Task: estimate the DFT (PBEsol) result for WTi3C4 in R-3m, no. 166 (remark: doubtful: it includes the strain energy of another functional's geometry).
Answer: formation energy per atom -0.77 eV/atom

Q: What does DFT (PBE) give for neutral V_Hf in HfSnO4 in Cmmm, no. 65 (24-atom simulation cell)?
A: The total spin moment m_s of the cell is 3.967 μB and the max. atomic spin moment m_s is 0.590 μB.

Q: What does PET-OMat-S (machine-learned potential) give for VWGe2Si2 in Cmmm, no. 65?
A: The bulk modulus B_0 is 170 GPa.

Task: estimate the DFT-LDA result for a sheet of InGaSe2 in P63mc (2 layers).
Answer: theoretical energy band gap 0.88 eV

Q: What does SCAN give for an ordered Rb0.5Na0.5LiO(100) slab in Pmn2_1, no. 31 (6.9 Å slab) (remark: doubtful: it includes the strain energy of another functional's geometry)?
A: The surface energy σ is 0.58 J m-2.

Q: What does GFN1-xTB (tight binding) give for Sb_Mo (site 2 of 2) in TiMo2NbS8 in P3m1, no. 156 (1 out of 6) (remark: doubtful: it relaxed to a cell whose proportions differ from the given one's by over 8%)?
A: The mean density of states in a window of roughly ±0.4 eV centred on E_F is 0.607 states/eV per atom.

Q: What does DFT (PBE) give for C54-TiSi2?
A: The mean density of states in a window of roughly ±0.2 eV centred on E_F is 0.356 states/eV per atom.

Task: estimate the r2SCAN meta-GGA result for neutral v_V in TiVC2 in R-3m, no. 166 (28-atom simulation cell).
Answer: mean density of states in a window of roughly ±0.4 eV centred on E_F 0.307 states/eV per atom

Q: What does DFT (PBEsol) give for monoclinic Ga2O3?
A: The formation energy per atom is -1.94 eV/atom.
When it is measured, the formation enthalpy is -1089 kJ/mol, or -2.257 eV/atom (298.15 K).

Task: estimate the optB88-vdW result for ordered Hf0.5Ti0.5Si in P2_1/m, no. 11.
Answer: mean density of states in a window of roughly ±0.2 eV centred on E_F 0.279 states/eV per atom

Task: estimate the PET-OMat-S (machine-learned potential) result for a LiZn(110) slab in Pm-3m, no. 221 (8.6 Å slab).
Answer: surface energy σ 0.55 J m-2

Q: What does DFT (PBEsol) give for In4AlP3Sb2 in Cm?
A: The cell volume per atom is 27.5 Å³/atom.

Task: estimate the HSEsol result for the (100) surface of BaScO2I in Cmcm (6.0 Å film).
Answer: CBM depth below vacuum 3.64 eV

Q: What does MACE-MPA-0 (machine-learned potential) give for neutral Li_i in La2ReO5 in P4/n, no. 85 (relative to the pure elements, supercell of 32 atoms)?
A: The formation energy E_f is -0.40 eV.

Task: estimate the DFT (PBE) result for ordered CuIn0.5Al0.5Se2 in P-3m1, no. 164.
Answer: lattice parameter along the a axis 3.956 angstrom and lattice parameter c 14.75 angstrom

Q: What does DFT-LDA give for a Li3Zn2SbO6(010) slab in C2/m, no. 12 (9.0 Å slab)?
A: The ionisation energy is 6.05 eV.